Calculated properties

| Crystal | System | Theory | Remark | Result |
|---|---|---|---|---|
| monoclinic ZrO2(001) after hydroxylation, with 7.5 bridging OH per nm² | recoil ejection of OH from the surface, COM kick to OH along the outward normal, E_recoil = 7.275 eV, 2 O-Zr bonds to slab, group's O at depth 0.48 Å from topmost atom, A_cell = 1.07 nm², T = 0 K, one run | r2SCAN molecular dynamics | - | rise of the OH (at 62.1 fs) 3.52 Å |
| a-HfO2 with an areal OH density of 6.7 nm⁻² | recoil ejection of OH from the surface, COM kick to OH along the outward normal, E_recoil = 8.147 eV, 2 O-Hf bonds to slab, group's O at depth 1.41 Å from topmost atom, A_cell = 1.19 nm², T = 0 K, one run | r2SCAN molecular dynamics | a learned potential made the glass | rise of the OH (at 5.73 fs) 0.54 Å; rise of the OH (at 12.15 fs) 1.07 Å; rise of the OH (at 18.32 fs) 1.51 Å; rise of the OH (at 26.68 fs) 2.02 Å; rise of the OH (at 37.16 fs) 2.57 Å; rise of the OH (at 47.66 fs) 3.04 Å |